DFT-r2SCAN predicts that CsNaCrCl6 (P312, trigonal) (using the CsNaMoCl6 cell parameters) has a minimum optical phonon frequency ω_min at the Γ point (imaginary modes negative) of -396.1 cm⁻¹.
DFT-HSE06 predicts that HgP2 (P6_3/mmc, hexagonal) (remark: doubtful: it relaxed to a cell whose proportions differ from the given one's by over 8%) has a minimum optical phonon frequency ω_min at the Γ point (imaginary modes negative) of 10.30 cm⁻¹.
optB88-vdW gives NbRh (P4/mmm, tetragonal) a minimum optical phonon frequency ω_min at the Γ point (imaginary modes negative) of 146.7 cm⁻¹.
DFT (LDA) predicts that ZnY3N (Pmmm, orthorhombic) (using the MgY3N cell parameters) has a minimum optical phonon frequency ω_min at the Γ point (imaginary modes negative) of 59.90 cm⁻¹.
rev-vdW-DF2 predicts that TlHSe (Pm, monoclinic) has a minimum optical phonon frequency ω_min at the Γ point (imaginary modes negative) of 46.30 cm⁻¹.
DFT-r2SCAN gives La2Ni3Ge (P-6m2, hexagonal) (under biaxial strain of +1% in the (0001) plane, other dimensions fixed) a minimum optical phonon frequency ω_min at the Γ point (imaginary modes negative) of 71.50 cm⁻¹.
PET-OMat-S (machine-learned potential) gives Pb4MgS3Se2 (I4mm) (on the lattice of Pb4CdS3Se2) a minimum optical phonon frequency ω_min at the Γ point (imaginary modes negative) of -67.27 cm⁻¹.
DFT-PBEsol gives YAg (Cmcm, orthorhombic) a minimum optical phonon frequency ω_min at the Γ point (imaginary modes negative) of 90.11 cm⁻¹.
WC gives InGaPBi (P3m1, trigonal) a minimum optical phonon frequency ω_min at the Γ point (imaginary modes negative) of 33.23 cm⁻¹.
PET-OMat-S (machine-learned potential) gives Sc2CH2 (P-3m1, trigonal) (under biaxial strain of +1% in the (0001) plane, other dimensions fixed) a minimum optical phonon frequency ω_min at the Γ point (imaginary modes negative) of 193.3 cm⁻¹.
r2SCAN+D3(BJ)-ATM predicts that ordered Cd0.25Zn0.75S0.25Te0.75 (R3m, rhombohedral) has a minimum optical phonon frequency ω_min at the Γ point (imaginary modes negative) of 48.82 cm⁻¹, a relative permittivity εr (electronic contribution, averaged over directions) of 7.295 and a directionally averaged long-wavelength refractive index of 2.701.
PET-MAD-S 1.6 (machine-learned potential) gives Cs2PbCl2At2 (I4/mmm) a minimum optical phonon frequency ω_min at the Γ point (imaginary modes negative) of 28.83 cm⁻¹.
DFT-PBEsol gives KGaSe2 (I4/mcm, tetragonal) a minimum optical phonon frequency ω_min at the Γ point (imaginary modes negative) of 80.07 cm⁻¹, a relative permittivity εr (electronic contribution, averaged over directions) of 5.880, a directionally averaged long-wavelength refractive index of 2.425 and a linear birefringence (e-ray index minus o-ray index) of 0.368.
DFT-r2SCAN gives Ca2SnF8 (C2/m, monoclinic) (shear strain of +2.25% between the [010] and [001] directions) a minimum optical phonon frequency ω_min at the Γ point (imaginary modes negative) of 109.2 cm⁻¹, a relative permittivity εr (electronic contribution, averaged over directions) of 2.167 and a directionally averaged long-wavelength refractive index of 1.472.
Vashishta (force field) gives SiO2 (P6_322, hexagonal) (ε_[0001] = +2.4%, uniaxial) a minimum optical phonon frequency ω_min at the Γ point (imaginary modes negative) of -75.80 cm⁻¹.
DFT-PBEsol predicts that Sr2AlNbO6 (Fm-3m) (+1% biaxial strain in the (110) plane, other dimensions held) has a minimum optical phonon frequency ω_min at the Γ point (imaginary modes negative) of -45.85 cm⁻¹, a relative permittivity εr (electronic contribution, averaged over directions) of 4.640 and a directionally averaged long-wavelength refractive index of 2.154.